Relaxed structures from a DFT study of these cases:
- F on N's site with added H near the interface of Al2O3 on GaN(0001)
- F on N's site near the interface of Al2O3 on GaN(0001)

They can include metastable forms and reference structures, such as a clean host or a free molecule. Learned potentials proposed many of the starting structures, and made any amorphous part.

A periodic cell (Al52FGa75H5N74O79, charge -1), relaxed in r2SCAN:
286
Lattice="11.4785 0 0 -0.4415 11.47 0 -0.3313 -0.3754 23.6772" pbc="T T T"
N 7.862 5.49 0.037
N 0.793 10.083 0.029
N 8.742 2.456 0.108
N 2.526 4.002 0.058
N 10.954 4.779 0.117
N 6.965 8.552 0.146
N 6.541 0.173 0.222
N 0.336 1.684 0.183
N 4.75 6.262 0.173
N 1.686 7.059 0.245
N 3.909 9.364 0.185
N 10.041 7.831 0.288
N 9.154 10.891 0.271
Ga 5.156 1.479 0.665
Ga 2.159 2.194 0.69
Ga 7.353 3.733 0.672
Ga 4.31 4.46 0.738
Ga 2.543 10.626 0.732
Ga 8.301 0.731 0.845
Ga 10.477 3.005 0.767
Ga 1.227 5.237 0.787
Ga 9.578 6 0.797
Ga 6.561 6.748 0.766
Ga 3.483 7.572 0.812
Ga 0.341 8.352 0.823
Ga 5.674 9.829 0.816
Ga 10.966 11.333 0.788
Ga 8.686 9.086 0.878
N 5.184 1.438 2.655
N 2.111 2.2 2.662
N 10.503 2.967 2.717
N 7.395 3.723 2.669
N 4.306 4.481 2.698
N 1.23 5.259 2.73
N 9.616 6.01 2.745
N 6.54 6.785 2.72
N 3.442 7.562 2.747
N 5.657 9.857 2.748
N 2.537 10.624 2.694
N 10.955 11.371 2.73
N 8.291 0.69 2.77
N 0.355 8.326 2.757
N 8.727 9.09 2.8
Ga 3.43 0.935 3.338
Ga 5.639 3.211 3.329
Ga 4.773 6.262 3.334
Ga 3.874 9.366 3.347
Ga 6.51 0.187 3.362
Ga 0.355 1.691 3.357
Ga 8.726 2.482 3.37
Ga 2.549 3.972 3.353
Ga 10.946 4.744 3.381
Ga 7.844 5.492 3.356
Ga 1.675 7.04 3.379
Ga 10.06 7.798 3.384
Ga 6.96 8.567 3.397
Ga 0.796 10.107 3.393
Ga 9.182 10.882 3.396
N 6.52 0.186 5.307
N 3.419 0.933 5.296
N 0.347 1.68 5.313
N 8.737 2.465 5.322
N 5.638 3.219 5.287
N 2.539 3.978 5.31
N 10.947 4.739 5.331
N 7.853 5.503 5.303
N 4.78 6.271 5.276
N 1.676 7.038 5.325
N 10.065 7.796 5.332
N 6.97 8.584 5.334
N 3.877 9.375 5.287
N 0.784 10.094 5.334
N 9.187 10.875 5.34
Ga 5.181 1.444 5.948
Ga 4.312 4.496 5.927
Ga 6.542 6.789 5.941
Ga 3.473 7.573 5.875
Ga 5.643 9.874 5.949
Ga 8.29 0.675 5.964
Ga 2.101 2.198 5.98
Ga 10.507 2.952 5.977
Ga 7.399 3.729 5.959
Ga 1.226 5.255 5.976
Ga 9.612 6.01 5.965
Ga 0.346 8.31 5.977
Ga 8.748 9.084 5.974
Ga 2.541 10.622 5.968
Ga -0.526 11.37 5.999
N 3.514 7.596 7.787
N 8.293 0.658 7.911
N 5.159 1.45 7.89
N 2.084 2.202 7.936
N 10.511 2.934 7.927
N 7.391 3.725 7.907
N 4.296 4.517 7.868
N 9.602 5.996 7.904
N 6.565 6.813 7.877
N 0.355 8.276 7.938
N 8.772 9.078 7.915
N 5.649 9.896 7.889
N 2.521 10.613 7.913
N -0.51 11.339 7.95
N 1.213 5.276 7.953
Ga 1.772 7.07 8.433
Ga 8.726 2.441 8.546
Ga 5.602 3.234 8.525
Ga 4.795 6.304 8.471
Ga 6.98 8.62 8.518
Ga 3.884 9.374 8.514
Ga 6.505 0.217 8.561
Ga 3.406 0.919 8.58
Ga 0.332 1.642 8.623
Ga 2.546 3.992 8.571
Ga 10.893 4.729 8.595
Ga 7.839 5.513 8.563
Ga 10.054 7.757 8.595
Ga 0.791 10.036 8.647
Ga 9.193 10.863 8.588
H 2.366 7.337 9.971
N 4.841 6.323 10.385
N 6.96 8.69 10.445
N 3.884 9.443 10.449
N 6.457 0.298 10.504
N 3.348 0.914 10.529
N 8.684 2.419 10.475
N 5.548 3.265 10.452
N 2.488 4.051 10.508
N 10.757 4.644 10.534
N 7.772 5.495 10.519
N 9.948 7.707 10.526
N 9.206 10.87 10.53
N 0.306 1.571 10.604
N 0.793 9.849 10.6
Ga 7.334 3.689 11.047
Ga 2.063 2.236 11.125
Ga 10.425 2.855 11.147
Ga 4.29 4.606 11.114
Ga 1.035 5.359 11.102
Ga 6.546 6.875 11.089
Ga 3.679 7.654 11.08
Ga 8.75 9.101 11.106
Ga 5.64 9.979 11.078
Ga 8.259 0.654 11.192
Ga 5.07 1.538 11.186
Ga 2.495 10.573 11.216
Ga 9.486 5.955 11.268
Ga 0.28 7.886 11.28
Ga -0.496 11.172 11.302
F 2.774 6.084 12.178
H 8.298 0.575 12.723
O 6.677 7.442 12.835
O 7.295 3.321 12.869
O 0.805 4.833 12.887
O 4.868 4.861 12.925
O 4.086 7.824 12.867
O 9.115 8.992 12.932
O 5.437 10.159 12.899
O 4.647 2.033 12.98
O 1.832 2.301 12.976
O 10.354 2.841 13.104
O 9.06 6.12 13.145
O -0.219 10.712 13.116
O 2.577 10.809 13.088
O 0.176 7.808 13.254
Al 0.523 3.327 13.748
Al 3.985 6.25 13.731
Al 8.217 7.689 13.683
Al 5.603 3.38 13.761
Al 5.426 8.525 13.814
Al 8.696 2.889 13.915
Al 0.803 6.272 13.91
Al 4.173 10.956 13.956
Al 10.615 9.209 14.079
Al 2.995 2.328 14.349
Al 1.157 11.108 14.336
O 2.426 6.23 14.692
O 8.654 1.325 14.79
Al 9.371 5.74 14.921
O 6.997 8.648 14.869
O 5.548 0.564 15.002
O 4.154 3.561 14.988
O -0.308 5.36 14.983
O 5.052 6.898 15.027
O 4.361 9.515 14.998
O 9.57 7.64 15.127
O 3.101 0.696 15.179
O 0.454 0.766 15.211
O 6.685 3.007 15.225
O 8.971 4.04 15.184
O 9.456 10.275 15.248
O 1.45 3.079 15.274
O 0.705 9.586 15.256
Al 10.179 0.533 15.385
Al 7.035 1.208 15.611
O 7.536 5.967 15.712
Al 7.968 9.674 15.958
Al 6.459 7.325 16.098
Al 7.458 4.249 16.297
Al 2.504 6.554 16.419
Al 4.511 0.877 16.499
Al 0.697 2.052 16.613
O 7.224 11.106 16.573
Al 4.306 3.977 16.694
Al -0.101 5.25 16.727
Al 4.122 9.217 16.662
O 10.366 1.595 16.795
O 2.687 8.251 16.804
O 0.803 6.752 16.889
Al 0.951 8.883 16.871
Al 9.547 7.656 17.015
O 9.748 5.893 17.071
O 7.934 8.334 17.131
O 6.158 1.483 17.228
O 3.806 2.382 17.288
O 5.892 4.525 17.36
O 3.185 5.235 17.385
O 5.341 8.072 17.356
O 0.184 3.699 17.5
O 10.719 8.895 17.457
O 4.009 10.796 17.483
O 8.502 3.857 17.787
Al 9.507 2.465 18.023
Al 7.124 0.373 18.087
O 1.521 1.416 18.131
O 1.543 9.795 18.45
O 8.5 1.175 18.742
Al 9.052 5.398 18.742
Al 3.294 2.313 18.973
O 9.666 7.263 19.129
Al 5.072 7.678 19.057
Al 10.257 9.291 19.138
Al 1.538 -0.054 19.156
Al 5.879 4.63 19.177
O 5.912 10.802 19.275
O -0.628 11.026 19.288
Al 0.327 3.493 19.357
O 2.162 3.684 19.395
Al 2.916 5.34 19.361
O 4.637 6.01 19.404
O 3.755 8.817 19.443
O 8.686 10.144 19.394
Al 4.1 10.657 19.371
O 10.56 2.231 19.455
O 10.705 4.98 19.479
O 1.653 6.645 19.472
O 3.391 0.591 19.603
Al 9.877 0.513 19.672
O 4.822 3.256 19.678
O 7.511 5.21 19.718
Al 1.945 8.451 19.656
Al -0.207 6.689 19.868
O 6.495 8.089 19.943
Al 7.116 9.68 19.863
O 0.121 8.521 20.113
O 1.579 -0.296 21.124
O 6.737 2.08 21.344
O 0.529 3.611 21.304
O 3.037 5.155 21.307
O 3.984 10.625 21.334
O 9.338 0.646 21.407
O 3.406 2.28 21.547
Al 5.241 2.934 21.547
O 5.794 4.768 21.548
O 2.049 8.64 21.481
O 8.958 3.859 21.576
O 10.796 6.319 21.598
O 7.233 9.759 21.637
Al 3.156 0.453 21.663
Al 7.588 5.127 21.654
O 8.013 6.913 21.735
O 4.832 7.636 21.749
O 10.016 9.263 21.746
Al 2.235 3.643 21.834
Al 0.478 9.584 21.759
Al 8.35 2.136 21.9
Al 10.608 4.514 21.909
Al 6.629 8.067 21.886
Al 4.473 5.894 21.991
Al 3.671 9.002 22.007
Al 9.619 7.527 22.138
Al 8.76 10.484 22.126
H -0.019 1.291 22.838
H 6.245 -0.23 22.878
H 1.354 6.711 22.902
N 3.089 0.508 23.642
N 5.261 2.858 23.644

A periodic cell (Al52FGa75H5N74O79, charge -1), relaxed in r2SCAN:
286
Lattice="11.4785 0 0 -0.4415 11.47 0 -0.3313 -0.3754 23.6772" pbc="T T T"
N 7.859 5.503 0.035
N 0.793 10.096 0.033
N 8.74 2.467 0.109
N 2.526 4.017 0.052
N 10.951 4.792 0.113
N 6.963 8.565 0.146
N 6.538 0.185 0.221
N 0.334 1.697 0.182
N 4.747 6.274 0.17
N 1.683 7.073 0.246
N 3.905 9.376 0.18
N 10.037 7.843 0.299
N 9.149 10.904 0.276
Ga 5.153 1.492 0.661
Ga 2.156 2.209 0.685
Ga 7.351 3.745 0.669
Ga 4.307 4.473 0.735
Ga 2.542 10.638 0.73
Ga 8.298 0.743 0.846
Ga 10.476 3.019 0.764
Ga 1.224 5.249 0.782
Ga 9.576 6.01 0.796
Ga 6.558 6.76 0.763
Ga 3.48 7.585 0.809
Ga 0.339 8.366 0.826
Ga 5.67 9.84 0.812
Ga 10.964 11.346 0.787
Ga 8.681 9.098 0.881
N 5.181 1.45 2.653
N 2.109 2.213 2.659
N 10.502 2.98 2.715
N 7.393 3.736 2.667
N 4.304 4.493 2.696
N 1.228 5.271 2.728
N 9.614 6.021 2.747
N 6.538 6.796 2.718
N 3.44 7.574 2.745
N 5.654 9.868 2.746
N 2.535 10.636 2.693
N 10.954 11.383 2.73
N 8.288 0.702 2.772
N 0.353 8.338 2.76
N 8.724 9.101 2.802
Ga 3.427 0.947 3.334
Ga 5.637 3.224 3.326
Ga 4.771 6.274 3.331
Ga 3.872 9.378 3.345
Ga 6.507 0.197 3.359
Ga 0.353 1.704 3.354
Ga 8.725 2.496 3.365
Ga 2.547 3.985 3.351
Ga 10.944 4.756 3.38
Ga 7.841 5.504 3.355
Ga 1.673 7.051 3.378
Ga 10.058 7.809 3.384
Ga 6.957 8.578 3.395
Ga 0.795 10.12 3.394
Ga 9.181 10.894 3.393
N 6.519 0.196 5.306
N 3.415 0.943 5.293
N 0.346 1.692 5.311
N 8.737 2.48 5.318
N 5.637 3.233 5.284
N 2.538 3.99 5.31
N 10.946 4.752 5.332
N 7.851 5.515 5.303
N 4.779 6.282 5.275
N 1.675 7.05 5.325
N 10.063 7.808 5.333
N 6.968 8.594 5.334
N 3.874 9.386 5.285
N 0.782 10.105 5.337
N 9.189 10.885 5.337
Ga 5.177 1.458 5.939
Ga 4.311 4.509 5.927
Ga 6.54 6.799 5.941
Ga 3.471 7.583 5.875
Ga 5.638 9.88 5.945
Ga -0.085 -0.086 5.999
Ga 8.294 0.688 5.952
Ga 2.098 2.21 5.977
Ga 10.507 2.964 5.976
Ga 7.398 3.741 5.955
Ga 1.226 5.269 5.977
Ga 9.61 6.022 5.964
Ga 0.345 8.32 5.98
Ga 8.747 9.095 5.971
Ga 2.541 10.633 5.969
N 3.514 7.604 7.785
N 8.304 0.671 7.895
N 5.154 1.463 7.879
N 2.082 2.213 7.933
N 10.513 2.944 7.927
N 7.392 3.736 7.905
N 4.295 4.531 7.87
N 9.598 6.009 7.904
N 6.563 6.821 7.88
N 0.352 8.286 7.942
N 8.769 9.09 7.914
N 5.642 9.899 7.887
N 2.521 10.622 7.917
N -0.069 -0.117 7.953
N 1.212 5.288 7.954
Ga 1.772 7.081 8.448
Ga 6.514 0.23 8.516
Ga 8.728 2.453 8.542
Ga 5.602 3.245 8.518
Ga 4.793 6.317 8.478
Ga 6.98 8.626 8.515
Ga 3.875 9.374 8.519
Ga 3.402 0.932 8.577
Ga 0.335 1.656 8.632
Ga 2.544 4.001 8.569
Ga 10.889 4.741 8.588
Ga 7.837 5.522 8.567
Ga 10.049 7.769 8.597
Ga 0.786 10.048 8.646
Ga 9.193 10.874 8.586
H 2.391 7.352 9.96
N 6.483 0.309 10.441
N 5.549 3.269 10.447
N 4.851 6.333 10.399
N 6.953 8.699 10.449
N 3.347 0.929 10.527
N 8.688 2.433 10.471
N 2.486 4.065 10.506
N 10.753 4.661 10.525
N 7.77 5.505 10.528
N 9.931 7.721 10.531
N 3.872 9.44 10.468
N 9.204 10.877 10.53
N 0.314 1.587 10.621
N 0.783 9.866 10.6
Ga 5.638 10.015 11.017
Ga 5.105 1.516 11.14
Ga 10.427 2.874 11.147
Ga 7.333 3.696 11.053
Ga 4.29 4.608 11.099
Ga 1.034 5.389 11.068
Ga 6.552 6.888 11.099
Ga 3.697 7.656 11.128
Ga 8.74 9.113 11.12
Ga 8.263 0.668 11.18
Ga 2.07 2.256 11.158
Ga 2.482 10.592 11.216
Ga 9.486 5.964 11.275
Ga 0.269 7.908 11.261
Ga -0.504 11.187 11.307
F 2.779 6.16 12.126
H 8.282 0.589 12.711
O 0.787 4.889 12.845
O 5.423 10.301 12.834
O 7.286 3.315 12.87
O 4.826 4.788 12.933
O 6.655 7.467 12.86
O 4.166 7.798 12.943
O 4.81 1.797 12.97
O 1.837 2.39 13.016
O 9.059 8.99 12.956
O 10.339 2.879 13.104
O -0.262 10.721 13.127
O 2.539 10.838 13.082
O 9.047 6.106 13.158
O 0.131 7.823 13.232
Al 8.201 7.657 13.713
Al 5.452 8.742 13.718
Al 5.582 3.275 13.752
Al 0.471 3.432 13.763
Al 3.993 6.204 13.754
Al 8.684 2.894 13.917
Al 0.774 6.308 13.897
Al 4.149 11.183 13.907
Al 10.576 9.209 14.086
Al 1.132 11.076 14.339
Al 2.829 2.354 14.504
O 2.394 6.206 14.607
O 8.657 1.33 14.796
Al 9.382 5.731 14.947
O 6.894 8.603 14.917
O 4.382 9.607 14.934
O 4.127 3.481 14.977
O -0.297 5.311 14.955
O 5.573 0.581 15.086
O 9.547 7.63 15.128
O 3.112 0.702 15.175
O 6.671 3.009 15.233
O 8.949 4.043 15.189
O 0.68 9.554 15.236
O 0.455 0.742 15.251
O 1.361 3.102 15.316
O 4.782 6.595 15.348
O 9.41 10.261 15.262
Al 10.169 0.517 15.403
Al 7.06 1.227 15.658
O 7.504 5.978 15.707
Al 7.92 9.652 15.991
Al 6.331 7.249 16.105
Al 7.446 4.255 16.299
Al 2.739 6.596 16.294
Al 4.541 0.919 16.539
Al 4.152 9.304 16.609
O 7.226 11.114 16.606
Al 0.648 2.053 16.659
Al 4.324 4.009 16.672
Al -0.004 5.285 16.705
O 2.749 8.302 16.737
O 10.339 1.603 16.807
O 0.927 6.782 16.77
Al 0.981 8.788 16.826
O 9.809 5.894 17.042
Al 9.537 7.652 17.03
O 7.943 8.344 17.168
O 6.19 1.526 17.279
O 3.813 2.413 17.294
O 5.902 4.534 17.369
O 3.173 5.227 17.373
O 5.346 8.149 17.355
O 10.75 8.857 17.444
O 0.183 3.729 17.522
O 4.026 10.837 17.499
O 8.508 3.879 17.784
Al 9.499 2.484 18.045
Al 7.132 0.386 18.124
O 1.527 1.423 18.125
O 1.546 9.778 18.435
Al 9.065 5.407 18.734
O 8.507 1.19 18.774
Al 3.303 2.335 18.983
Al 5.063 7.708 19.047
Al 1.558 -0.06 19.132
O 9.66 7.245 19.107
Al 10.286 9.321 19.099
Al 5.877 4.649 19.186
Al 2.904 5.36 19.319
O 5.923 10.798 19.293
O -0.615 11.046 19.252
Al 0.328 3.513 19.373
O 2.163 3.696 19.404
O 4.63 6.033 19.377
O 1.626 6.657 19.447
O 8.71 10.149 19.401
Al 4.107 10.666 19.385
O 10.572 2.241 19.46
O 10.692 4.982 19.516
O 3.748 8.831 19.464
O 3.393 0.602 19.6
Al 9.895 0.523 19.681
O 4.827 3.269 19.684
O 7.517 5.219 19.716
Al 1.934 8.46 19.653
Al -0.222 6.702 19.878
O 6.492 8.088 19.941
Al 7.138 9.667 19.852
O 0.103 8.534 20.113
O 1.577 -0.294 21.115
O 6.736 2.087 21.347
O 0.529 3.623 21.311
O 3.033 5.18 21.293
O 3.978 10.64 21.34
O 9.35 0.656 21.414
O 3.404 2.292 21.543
Al 5.242 2.945 21.546
O 5.791 4.785 21.538
O 2.037 8.641 21.481
O 8.954 3.867 21.579
Al 7.589 5.14 21.648
O 10.795 6.341 21.609
O 7.243 9.76 21.629
Al 3.147 0.465 21.661
O 8.015 6.925 21.736
Al 2.239 3.665 21.823
O 4.83 7.648 21.75
O 10.021 9.277 21.768
Al 0.471 9.592 21.761
Al 8.351 2.145 21.901
Al 10.604 4.53 21.898
Al 6.627 8.076 21.884
Al 4.467 5.909 21.987
Al 3.663 9.01 21.998
Al 8.761 10.493 22.13
Al 9.616 7.544 22.15
H -0.023 1.304 22.838
H 6.242 -0.217 22.877
H 1.349 6.727 22.903
N 3.085 0.522 23.64
N 5.259 2.872 23.641

A periodic cell (Al52FGa75H5N74O79, charge +2, net moment 1 μB), relaxed in r2SCAN:
286
Lattice="11.4785 0 0 -0.4415 11.47 0 -0.3313 -0.3754 23.6772" pbc="T T T"
N 7.872 5.509 0.042
N 0.803 10.096 0.05
N 8.749 2.472 0.109
N 2.534 4.012 0.08
N 10.959 4.803 0.147
N 6.976 8.562 0.149
N 6.554 0.183 0.224
N 0.344 1.702 0.185
N 4.765 6.272 0.183
N 3.918 9.368 0.206
N 1.695 7.071 0.256
N 10.054 7.848 0.286
N 9.167 10.908 0.266
Ga 5.179 1.493 0.67
Ga 2.168 2.203 0.692
Ga 7.367 3.754 0.679
Ga 4.323 4.474 0.745
Ga 2.558 10.635 0.743
Ga 8.311 0.746 0.84
Ga 10.482 3.022 0.767
Ga 1.237 5.254 0.802
Ga 9.58 6.025 0.807
Ga 6.571 6.764 0.776
Ga 3.493 7.577 0.82
Ga 0.35 8.364 0.832
Ga 5.689 9.841 0.818
Ga 10.973 11.353 0.788
Ga 8.696 9.102 0.872
N 5.207 1.465 2.656
N 2.123 2.224 2.66
N 10.509 2.997 2.717
N 7.413 3.755 2.679
N 4.324 4.505 2.707
N 1.239 5.284 2.749
N 6.552 6.808 2.736
N 2.557 10.645 2.706
N 10.961 11.399 2.734
N 8.301 0.717 2.769
N 9.621 6.041 2.756
N 3.452 7.577 2.759
N 0.365 8.349 2.772
N 8.736 9.113 2.797
N 5.675 9.877 2.754
Ga 3.452 0.967 3.312
Ga 0.363 1.728 3.333
Ga 5.659 3.237 3.323
Ga 2.566 3.994 3.339
Ga 4.786 6.287 3.339
Ga 3.897 9.378 3.336
Ga 6.525 0.207 3.353
Ga 8.738 2.506 3.365
Ga 10.945 4.774 3.372
Ga 7.857 5.522 3.368
Ga 1.687 7.065 3.381
Ga 10.064 7.827 3.377
Ga 6.975 8.589 3.401
Ga 0.807 10.139 3.375
Ga 9.183 10.904 3.379
N 6.534 0.211 5.307
N 3.452 0.983 5.271
N 0.355 1.74 5.294
N 8.75 2.497 5.33
N 5.666 3.258 5.288
N 2.562 4.007 5.305
N 10.941 4.782 5.335
N 7.874 5.548 5.331
N 4.791 6.308 5.297
N 10.07 7.836 5.335
N 3.907 9.384 5.286
N 0.8 10.148 5.331
N 9.179 10.901 5.332
N 1.682 7.07 5.351
N 6.989 8.612 5.352
Ga 11.378 -0.033 5.92
Ga 5.214 1.483 5.925
Ga 2.117 2.224 5.936
Ga 4.337 4.525 5.906
Ga 1.229 5.261 5.928
Ga 3.482 7.599 5.88
Ga 0.341 8.362 5.929
Ga 5.666 9.902 5.943
Ga 2.593 10.669 5.885
Ga 8.296 0.71 5.953
Ga 10.513 2.999 5.964
Ga 7.422 3.77 5.952
Ga 9.63 6.063 5.983
Ga 6.552 6.823 5.952
Ga 8.761 9.114 5.98
N 3.475 7.61 7.846
N 2.611 10.682 7.823
N -0.107 -0.028 7.871
N 8.297 0.702 7.918
N 5.212 1.498 7.878
N 2.103 2.224 7.908
N 10.519 3.006 7.943
N 7.427 3.784 7.912
N 4.328 4.546 7.86
N 1.219 5.275 7.925
N 6.557 6.848 7.909
N 0.368 8.374 7.925
N 8.794 9.105 7.948
N 5.666 9.919 7.901
N 9.642 6.084 7.96
Ga 1.708 7.08 8.255
Ga 0.835 10.21 8.362
Ga 3.466 0.977 8.514
Ga 8.737 2.486 8.531
Ga 5.648 3.275 8.505
Ga 2.589 4.005 8.493
Ga 4.786 6.325 8.478
Ga 6.997 8.65 8.527
Ga 3.897 9.398 8.478
Ga 6.52 0.24 8.562
Ga 0.341 1.711 8.572
Ga 10.915 4.789 8.586
Ga 7.866 5.57 8.561
Ga 9.189 10.904 8.554
Ga 10.113 7.844 8.663
F 1.929 6.867 10.251
N 0.916 10.345 10.277
N 5.621 3.302 10.445
N 2.606 3.974 10.446
N 4.768 6.346 10.414
N 3.859 9.394 10.428
N 6.475 0.291 10.536
N 3.461 0.985 10.475
N 8.725 2.483 10.475
N 7.826 5.565 10.531
N 6.972 8.698 10.469
H 0.868 9.329 10.46
N 9.191 10.892 10.52
N 0.321 1.656 10.597
N 10.883 4.777 10.614
N 10.092 7.808 10.657
Ga 7.383 3.756 11.048
Ga 2.127 2.204 11.075
Ga 10.445 2.937 11.144
Ga 4.352 4.589 11.096
Ga 1.212 5.068 11.077
Ga 6.517 6.888 11.07
Ga 3.629 7.67 11.145
Ga 5.639 9.966 11.107
Ga 2.621 10.695 11.104
Ga 8.276 0.706 11.184
Ga 5.144 1.587 11.191
Ga 8.73 9.134 11.168
Ga -0.531 11.269 11.166
Ga 9.518 6.056 11.336
Ga 0.113 8.32 11.898
H 8.33 0.628 12.72
O 1.674 5.548 12.695
O 6.495 7.384 12.833
O -0.158 10.149 12.782
O 1.879 2.367 12.922
O 7.258 3.357 12.86
O 4.731 4.816 12.93
O 3.771 7.552 12.937
O 5.244 10.002 12.905
O 4.626 2.044 12.99
O 8.983 8.906 13.002
O 2.515 10.767 12.971
O 10.328 2.879 13.08
O 8.978 6.119 13.176
O 0.056 7.687 13.623
Al 8.019 7.613 13.719
Al 5.58 3.387 13.775
Al 0.391 2.42 13.888
Al 8.637 2.901 13.917
Al 3.872 6.056 13.926
Al 5.221 8.374 13.854
Al 4.045 10.884 14.007
Al 0.892 6.208 14.075
Al 1.081 10.954 14.105
O 0.101 0.708 14.269
Al 3.066 2.261 14.3
Al 10.413 9.034 14.296
O 8.607 1.334 14.809
O -0.318 5.263 14.926
Al 9.343 5.734 14.948
O 6.878 8.589 14.887
O 5.465 0.512 15
O 4.117 3.56 15.02
O 2.418 6.113 14.976
O 5.013 6.839 15.034
O 4.178 9.417 15.013
O 3.023 0.576 15.07
O 6.658 2.974 15.206
O 8.955 4.017 15.189
O 9.487 7.636 15.213
Al 10.102 0.479 15.266
O 1.423 2.742 15.313
O 0.581 9.739 15.31
O 9.37 10.236 15.262
Al 6.965 1.165 15.596
O 7.471 5.924 15.652
Al 7.875 9.595 15.979
Al 6.404 7.266 16.141
Al 7.445 4.21 16.305
Al 4.485 0.823 16.543
O 7.135 11.054 16.516
O 10.622 1.465 16.649
Al -0.203 5.159 16.693
Al 2.375 6.499 16.675
Al 4.02 9.154 16.709
Al 4.298 3.939 16.752
Al 0.821 2.155 16.865
O 2.525 8.244 16.871
Al 0.911 9.104 16.943
O 9.655 5.825 17.017
O 0.687 6.573 17.06
O 6.124 1.45 17.22
Al 9.51 7.611 17.155
O 7.859 8.269 17.159
O 3.753 2.331 17.301
O 5.898 4.492 17.376
O 5.245 8.002 17.362
O 0.119 3.653 17.534
O 3.192 5.171 17.502
O 10.689 8.922 17.465
O 3.972 10.754 17.494
O 8.541 3.747 17.75
Al 9.642 2.396 17.882
Al 7.133 0.348 18.053
O 1.563 1.404 18.258
O 8.607 1.096 18.538
O 1.537 9.855 18.506
Al 9.045 5.292 18.729
Al 3.313 2.301 19.044
O 9.672 7.226 19.051
Al 5.062 7.665 19.096
Al 5.88 4.625 19.21
Al 10.272 9.314 19.173
Al 1.552 -0.048 19.292
O 5.927 10.808 19.266
O -0.617 11.029 19.341
O 10.578 2.195 19.403
O 2.133 3.657 19.442
Al 2.937 5.3 19.439
O 3.746 8.816 19.44
O 8.688 10.131 19.38
Al 4.119 10.646 19.409
Al 0.302 3.495 19.466
O 10.698 4.961 19.464
O 4.653 5.999 19.453
O 1.698 6.631 19.505
Al 9.866 0.503 19.659
O 3.431 0.579 19.652
O 4.804 3.262 19.68
O 7.527 5.17 19.7
Al 1.949 8.438 19.679
Al -0.194 6.668 19.821
O 6.498 8.091 19.941
Al 7.121 9.677 19.868
O 0.125 8.49 20.09
O 1.598 -0.285 21.175
O 6.742 2.09 21.321
O 0.507 3.609 21.347
O 3.052 5.132 21.34
O 9.31 0.655 21.376
O 4.01 10.608 21.359
O 5.811 4.767 21.541
O 2.047 8.652 21.495
O 3.413 2.28 21.559
Al 5.251 2.939 21.575
O 8.969 3.867 21.585
O 10.792 6.321 21.567
O 7.247 9.759 21.637
Al 3.195 0.449 21.703
Al 7.603 5.133 21.663
O 8.025 6.918 21.72
O 4.836 7.639 21.75
O 10.035 9.274 21.728
Al 0.486 9.587 21.794
Al 8.347 2.149 21.905
Al 2.233 3.634 21.867
Al 6.638 8.071 21.893
Al 10.601 4.538 21.956
Al 4.491 5.895 22.001
Al 3.675 8.995 22.034
Al 9.632 7.532 22.135
Al 8.768 10.496 22.123
H -0.009 1.31 22.841
H 6.255 -0.225 22.879
H 1.362 6.722 22.912
N 5.276 2.873 23.647
N 3.109 0.518 23.662
